Simulation summary

| Crystal | Space group | System | Functional | Remark | Result |
|---|---|---|---|---|---|
| Heusler GdCu2In | - | (110)-oriented surface, 7.0-Å-thick slab | r2SCAN | - | average DOS within approximately ±0.2 eV of the Fermi level 0.524 states/eV per atom; spin polarization near EF 7.37 %; maximum atom-resolved spin moment 6.912 μB |
| Mn2ZnO6 | P-31m, no. 162 | (10-10)-oriented surface, 12.4-Å-thick slab | r2SCAN | - | average DOS within approximately ±0.2 eV of the Fermi level 0.250 states/eV per atom; spin polarization near EF 100 %; maximum atom-resolved spin moment 2.434 μB |
| ordered Sn0.5Ge1.5C | P3m1, no. 156 | (11-20)-oriented surface, 7.2-Å-thick slab | PBEsol | - | average DOS within approximately ±0.2 eV of the Fermi level 0.316 states/eV per atom |
| La4Ag3Cu | P4/mmm, no. 123 | - | HSE06 | - | average DOS within approximately ±0.2 eV of the Fermi level 0.739 states/eV per atom |
| LaNiIn | P-62m, no. 189 | - | PBEsol | - | average DOS within approximately ±0.2 eV of the Fermi level 0.838 states/eV per atom |
| Ca | - | (0001) film, about 13 Å thick, with Cd for the outermost Ca | LDA | - | average DOS within approximately ±0.2 eV of the Fermi level 1.008 states/eV per atom |
| AuAgCuIn3 | C2/m, no. 12 | (110)-oriented surface, 14.1-Å-thick slab | GAM | - | average DOS within approximately ±0.2 eV of the Fermi level 0.354 states/eV per atom |
| ScPtNiSn | F-43m, no. 216 | (110)-oriented surface, 6.8-Å-thick slab | SOGGA | - | average DOS within approximately ±0.2 eV of the Fermi level 0.590 states/eV per atom |
| RhAuSn2 | P-3m1, no. 164 | - | r2SCAN+rVV10 | - | average DOS within approximately ±0.2 eV of the Fermi level 0.413 states/eV per atom; average Fermi velocity 8.707 10⁵ m/s |
| TaPd | P4/nmm, no. 129 | (100)-oriented surface, 8.2-Å-thick slab | r2SCAN | - | average DOS within approximately ±0.2 eV of the Fermi level 1.086 states/eV per atom |
| Mg2ZnO3 | - | slab model of the (001) surface, around 13 Å thick, {100} surface in the parent cubic setting, substitutional Cu on the outermost Zn sites | PBEsol | - | average DOS within approximately ±0.2 eV of the Fermi level 0.430 states/eV per atom |
| Cu8In | I4/mmm, no. 139 | (100)-oriented surface, 7.8-Å-thick slab | rev-vdW-DF2 | doubtful | average DOS within approximately ±0.2 eV of the Fermi level 0.276 states/eV per atom |
| Ni2CuSn4 | R-3m, no. 166 | - | HSE12s | - | average DOS within approximately ±0.2 eV of the Fermi level 0.267 states/eV per atom |
| Mo2VSe5Te | Cm, no. 8 | - | r2SCAN | - | average DOS within approximately ±0.2 eV of the Fermi level 0.131 states/eV per atom; spin polarization near EF -38.65 %; maximum atom-resolved spin moment 0.890 μB |
| SrRhNiGa2 | I-4m2, no. 119 | (100)-oriented surface, 6.2-Å-thick slab | vdW-DF3-opt2 | - | average DOS within approximately ±0.2 eV of the Fermi level 0.563 states/eV per atom |
| Rh3GeBi2 | Cmc21 | (100) surface, 11.6 Å film | r2SCAN+SOC | - | average DOS within approximately ±0.2 eV of the Fermi level 0.631 states/eV per atom |
| IrCo4Ag3 | P3m1, no. 156 | (11-20)-oriented surface, 5.3-Å-thick slab | r2SCAN+rVV10 | - | average DOS within approximately ±0.2 eV of the Fermi level 0.660 states/eV per atom; spin polarization near EF -47.59 %; maximum atom-resolved spin moment 2.163 μB |
| Ti2VMo2 | - | slab model of the (0001) surface, slab thickness of about 14 Å, indexed in the ordered cell, Ti atoms nearest the surface replaced with Hf | r2SCAN | - | average DOS within approximately ±0.2 eV of the Fermi level 1.113 states/eV per atom |
| FeAs4 | C2/m, no. 12 | (110)-oriented surface, 10.5-Å-thick slab | OFR2 | - | average DOS within approximately ±0.2 eV of the Fermi level 0.322 states/eV per atom |
| Np2Ni2In | P4/mbm, no. 127 | (100)-oriented surface, 7.0-Å-thick slab | PBEsol | not the ground state | average DOS within approximately ±0.2 eV of the Fermi level 3.017 states/eV per atom; spin polarization near EF 77.84 %; maximum atom-resolved spin moment 3.513 μB |
| NiAgSe3 | C2/m, no. 12 | - | PBEsol | - | average DOS within approximately ±0.2 eV of the Fermi level 0.422 states/eV per atom; G_Hill 21.93 GPa; polycrystalline Young's modulus (Hill) 60.86 GPa; Hill-averaged Poisson ratio 0.388; polycrystalline longitudinal sound velocity 4.152 km/s; shear sound speed (polycrystalline) 1.778 km/s |
| CaMgY2 | - | slab model of the (110) surface, slab thickness of about 8 Å, indexed in the ordered cell, Ca atoms nearest the surface replaced with Ba | r2SCAN | - | average DOS within approximately ±0.2 eV of the Fermi level 1.520 states/eV per atom |
| MnCoPt2Ni2 | P2/m, no. 10 | - | r2SCAN | - | average DOS within approximately ±0.2 eV of the Fermi level 0.651 states/eV per atom; spin polarization near EF -44.46 %; maximum atom-resolved spin moment 3.815 μB |
| Hf2VPt | P4/mmm, no. 123 | (110)-oriented surface, 9.2-Å-thick slab | vdW-DF2 | - | average DOS within approximately ±0.2 eV of the Fermi level 1.219 states/eV per atom; spin polarization near EF -0.15 %; maximum atom-resolved spin moment 1.573 μB |
| Au2Al | - | (110) film, about 10 Å thick, with Ag for the outermost Au | LDA | - | average DOS within approximately ±0.2 eV of the Fermi level 0.261 states/eV per atom |
| Pd5Zn4Al | P4/mmm, no. 123 | - | r2SCAN | - | average DOS within approximately ±0.2 eV of the Fermi level 0.313 states/eV per atom |
| LiCeSn2 | Cmcm, no. 63 | - | PBEsol+SOC | - | average DOS within approximately ±0.2 eV of the Fermi level 2.436 states/eV per atom; maximum atom-resolved spin moment 0.778 μB; magnitude of the largest atomic orbital magnetic moment 0.884 μB |
| TaW2MoP4 | P-6m2, no. 187 | (11-20)-oriented surface, 8.1-Å-thick slab | r2SCAN+SOC | - | average DOS within approximately ±0.2 eV of the Fermi level 0.699 states/eV per atom |
| Cu4Al3 | R3m | - | HISS | - | average DOS within approximately ±0.2 eV of the Fermi level 0.187 states/eV per atom |
| Ca3MnGa3Ge2 | P-62m | (10-10) surface, 12.0 Å film | r2SCAN | - | average DOS within approximately ±0.2 eV of the Fermi level 0.377 states/eV per atom; spin polarization near EF -19.11 %; maximum atom-resolved spin moment 4.004 μB |
| Mg3Zn2In | P4/mmm, no. 123 | (110)-oriented surface, 6.9-Å-thick slab | PBEsol+D3 | doubtful | average DOS within approximately ±0.2 eV of the Fermi level 0.346 states/eV per atom |
| AgZnGa | P3m1, no. 156 | (11-20)-oriented surface, 5.8-Å-thick slab | r2SCAN+D3(BJ)-ATM | doubtful | average DOS within approximately ±0.2 eV of the Fermi level 0.357 states/eV per atom |